First-principles data

t-HfO2 (110) slab in vacuum (P42/nmc, 6 cation layers), indexing cell 3.6 Å × 3.6 Å × 5.2 Å, O-to-NH substitution density of 1 per 26 Å² per side | r2SCAN+rVV10 (remark: not checked against measurements; the film left that phase as it relaxed, and what it became depends on the search) | average net cation charge from Bader analysis in cation layer 1 from the surface, mean of both surfaces 2.55 e | average net cation charge from Bader analysis in cation layer 2 from the surface, mean of both surfaces 2.66 e | average net cation charge from Bader analysis in cation layer 3 from the surface, mean of both surfaces 2.67 e
m-Hf0.5Zr0.5O2 (-101) slab in vacuum (P21/c, 8 cation layers), interleaved Hf and Zr planes, top and bottom surfaces each with 3 H2O adsorbed per 35 Å² cell | r2SCAN+rVV10 (remark: not checked against measurements) | average net cation charge from Bader analysis in cation layer 1 from the surface, mean of both surfaces 2.68 e | average net cation charge from Bader analysis in cation layer 2 from the surface, mean of both surfaces 2.66 e | average net cation charge from Bader analysis in cation layer 3 from the surface, mean of both surfaces 2.66 e | average net cation charge from Bader analysis in cation layer 4 from the surface, mean of both surfaces 2.66 e